Computed values

DD-PBE0 on HSE06 geometries run on ferroelectric orthorhombic hafnia, Zr substitutional on Hf next to the O self-interstitial, charge -1, spin 1/2, about C1 symmetry, nucleus: O with 3 Hf at 2.05 to 2.15 Å, 2.48 Å from the atom with the most spin (remark: this charge is never the stable one; the electron may be partly the host's own) finished: Fermi contact hyperfine coupling a_iso of ¹⁷O = -5.91 MHz, ¹⁷O anisotropic HFCC A_aniso (A∥ = A_iso + 2A_aniso) = -5.37 MHz, ¹⁷O NQCC = 1.96 MHz, Voronoi spin population of the atom = 0.029 electrons
DD-PBE0 on HSE06 geometries run on alpha-aluminum oxide, C substitutional on Al next to a Hf substitutional on Al, charge +1, spin 1/2, about C3 symmetry, nucleus: O with 1 C at 1.39 Å and 3 Al at 1.96 to 2.21 Å, 1.39 Å from the atom with the most spin, mean of 3 alike (remark: this charge is never the stable one) finished: Fermi contact hyperfine coupling a_iso of ¹⁷O = -36.3 MHz, ¹⁷O anisotropic HFCC A_aniso (A∥ = A_iso + 2A_aniso) = -12.7 MHz, ¹⁷O NQCC = -9.34 MHz, Voronoi spin population of the atom = 0.063 electrons